Cd3 S4 Se2 Zn3 [C2, no. 5], (100) slab, film 12.1 angstroms in thickness
functional: HSE12
calculated lowest direct bandgap: 3.049 eV